Compound & Case & Method & C–Si separation averaged over 3 neighbours of the defect's carbon atom (64-site supercell, single-k-point sampling) [Å] & Total magnetic moment (spin contribution) [μB] \\
\hline
silicon & C–Te complex (C_Si–Te_Si), charge 0, C3v symmetry & DFT (r2SCAN) & 1.880 & 0 \\